Simulation summary

crystal, system, functional, remark, result
splitting of adsorbed cyclo[CH(SiCl₂)CHCHCHCH] into surface-bound Cp and SiCl₂ fragments on the PtSi(011) slab terminated by silicon (cell edges b < a < c), -, rev-vdW-DF2, this method missed its lab check, energy barrier for the surface reaction from the adsorbed initial state 1.42 eV
V_O defect in the interface region of a-HfO₂ on a-In₃GaZn₂O₈, "layer: amorphous In₃GaZn₂O₈, distance from interface 2: 6.6 Å, bonded atoms: 1 Ga + 1 In + 1 Zn", TASK, one site in one model; a metastable level in HSE06; the glass itself may hold the carrier; the defect moves or rebonds away from this site; a nearby site is lower; a lower state of another sort isn't counted; the same calculation in HSE06 missed its lab check, +1/0 CTL referenced to the VBM of amorphous In₃GaZn₂O₈ 0.52 eV
gaseous c-C4F8O, name: octafluorotetrahydrofuran, ωB97X-D3(BJ), -, Hirshfeld charge q(F) per atom -0.08 e; least positive Hirshfeld charge at a single C center 0.14 e; highest q_Hirshfeld among the C atoms 0.21 e; net atomic charge of oxygen in the Hirshfeld scheme -0.15 e
Co(0001)-mediated cleavage SiHN(C(CH₃)(NCH(CH₃)₂))(CH(CH₃)₂)_ads → iPr-amd_ads + SiH_ads, "iPr-amd: N,N'-diisopropylacetamidinate", optB88-vdW//rev-vdW-DF2, the same calculation in rev-vdW-DF2 missed its lab check, energy barrier for the surface reaction from the adsorbed initial state 0.35 eV